Computed values

compound  space group  case  theory  remark  IP [eV]  expt.
PtGe3O8  C2/m  (20-1) surface plane  DFT (PBEsol)  -  7.0  -
Ta2Ba2O7  Fd-3m  (211) surface plane  r2SCAN meta-GGA  -  4.6  -
CdMgLi2Te2Br2  Pmc2_1  (010) surface plane  r2SCAN meta-GGA  -  5.3  -
wurtzite LiF  P6_3mc  (10-10) surface plane  r2SCAN meta-GGA  -  8.2  LiF (Fm-3m): ionisation energy = 12 eV (photoemission threshold, Eg + Ea)
CdS2  P-42_1m  (001) surface plane  r²SCAN+rVV10  -  6.2  -
In2CdGeP4  Pmn2_1  (110) surface plane  r²SCAN+rVV10  -  5.4  -
Ga2BeSi2O8  I4_1/acd  (100) surface plane  r2SCAN meta-GGA  -  7.9  -
ThCuRbSeS2  Cmcm  (010) surface plane  r2SCAN meta-GGA  -  2.8  -
HfH2S  Pmmn  (011) surface plane  r2SCAN meta-GGA  -  6.2  -
SnAlAgSe4  I-4  (100) surface plane  r2SCAN meta-GGA  -  6.0  -
TaLa2SrS6Cl  P2_1  (10-1) surface plane  r2SCAN meta-GGA  -  5.2  -
Al4NiBeO8  P6_3mc  (11-20) surface plane  r²SCAN+U  -  6.8  -
Li4Ca3Si2N6  C2/m  (20-1) surface  r2SCAN meta-GGA  -  3.1  -
Mg2BaLi2Si2  R-3m  (10-11) surface plane  r²SCAN+rVV10  -  2.6  -
TiB4O2N4  P-1  (001) surface plane  r2SCAN meta-GGA  -  6.1  -
CaP2F12  P-4m2  (001) surface plane  r²SCAN+rVV10  -  10.8  -
spinel In2ZnO4  -  (100) surface plane  r2SCAN meta-GGA  -  6.1  -
Ta3Zn2O5N3  Cmc2_1  (010) surface plane  DFT (PBEsol)  -  6.1  -
Tb2TeS2  Immm  (011) surface plane  r2SCAN meta-GGA  4f levels left out  5.9  -
AlMg2SrBaLiN4  P2_1/m  (12-1) surface plane  r2SCAN meta-GGA  -  2.8  -
CsPa3O2N4  C2/m  (001) surface  r²SCAN+rVV10  -  1.0  -
AlFeLa2O6  R-3  (10-14) surface plane  r²SCAN+U  -  6.0  -
Ba2GaTaO6  Fm-3m  (110) surface  r2SCAN meta-GGA  -  6.1  -
Li3TaO4  I-43m  (100) surface  r2SCAN meta-GGA  -  6.2  -
Cu7YO12  Im-3  (100) surface plane  r2SCAN meta-GGA  -  6.5  -
Y2S3  Fddd  (010) surface plane  r2SCAN meta-GGA  -  5.5  -
GaTbCaTe4  Pnma  (101) surface plane  r²SCAN+rVV10  4f levels left out  5.2  -
GdKOF2  Pnma  (100) surface plane  r2SCAN meta-GGA  -  4.5  -
AlCo7O12  R-3  (10-11) surface plane, spin-restricted  r2SCAN meta-GGA  -  5.6  -
AlCu3LiSbO6  P6_322  (10-10) surface plane  r2SCAN meta-GGA  -  4.7  -
Ca2Li3PN4  P-3m1  (20-21) surface plane  r2SCAN meta-GGA  -  2.7  -
beta-V2Cu2O7  -  (011) surface plane  r²SCAN+U+rVV10  -  8.2  -